Calculated properties

[scalar-relativistic LDA] two-atom system of uncharged Zr and Ru in free space, lowest state identified, spin-unrestricted SCF (remark: unlike r2SCAN's): N↑ − N↓ at 0.3 Å separation = 0.00, N↑ − N↓ at 0.5 Å separation = 0.00, N↑ − N↓ at 0.7 Å separation = 0.00
[scalar-relativistic Hartree-Fock] an isolated pair of neutral Ti and Sr atoms, lowest electronic state found, spin-unrestricted (remark: unlike r2SCAN's): N↑ − N↓ at 0.25 Å separation = 2, N↑ − N↓ at 0.7 Å separation = 2, N↑ − N↓ at 0.8 Å separation = 2, N↑ − N↓ at 2.6 Å separation = 2